{"formula": "amorphous In2O3", "case": "O atom (bonded to 4 In; 3.31 Å from the defect) at interstitial H (charge -1; as a hydroxyl; nearest metals In at 2.5 Å, In at 2.6 Å, In at 2.6 Å, In at 2.7 Å and In at 3.0 Å)", "xc": "DFT-r2SCAN", "remark": "such values missed their lab check; a learned potential made the glass; it may ionize in a larger cell; metals trap two of the electrons, and in HSE06 such forms are almost never as stable as charge +1; includes a lasting rearrangement of the glass", "quadrupole coupling C_Q of ¹⁷O [MHz]": 3.03, "field-gradient asymmetry η": 0.78}
{"formula": "amorphous Ga-Zn-O with Ga:Zn = 5:1", "case": "Ga atom (bonded to 4 O; 3.17 Å from the defect) at an O vacancy holding one H (charge -1; as H on metal; the missing O was bonded to 3 Ga; nearest metals Ga at 1.9 Å, Ga at 2.0 Å, Ga at 2.5 Å, Ga at 2.9 Å and Zn at 3.0 Å)", "xc": "HSE06 on r2SCAN geometries", "remark": "such values missed their lab check; a learned potential made the glass; metals trap two of the electrons; includes a lasting rearrangement of the glass; the sign means little, as η is near 1", "quadrupole coupling C_Q of ⁷¹Ga [MHz]": 11.5}